According to DFT (PBEsol), tetragonal ordered ZnS₀.₅Se₀.₅ (No. 115) has an energy difference ΔE with respect to the P3m1 phase of -3.66 meV per atom.
According to DFT (PBE), 3C-SiC (No. 216) (remark: doubtful: it includes the strain energy of another functional's geometry) has an energy difference ΔE with respect to the P3m1 phase of 0.55 meV per atom.
At the DFT-LDA level, Cd2SeTe (P-4m2) (remark: doubtful: it includes the strain energy of another functional's geometry) shows an energy difference ΔE with respect to the P3m1 phase of -6.79 meV per atom.
According to MS2, zinc-blende Si₀.₅Ge₀.₅ (No. 216) has an energy difference ΔE with respect to the P3m1 phase of 3.56 meV per atom.